crystal & symmetry & case & method & result & experimental value \\
\hline
Nb2MoCo & P4/mmm & +3.6% uniaxial strain along [001] & r2SCAN meta-GGA & density of states N(E) averaged over approximately EF ± 0.2 eV 0.647 states/eV per atom; ⟨vF⟩ 3.836 10⁵ m/s; spin polarization near the Fermi level 47.68 %; largest on-site spin moment 1.633 μ_B; strain energy 15.44 meV atom⁻¹; uniaxial normal stress (compression negative) 8.425 GPa & - \\
9R-zinc sulfide & #160 & - & G0W0+BSE & refractive index at λ = 589 nm from the Bethe–Salpeter equation 2.536 & ZnS (β, F-43m): refractive index = 2.36 (single crystal, at 600 nm) \\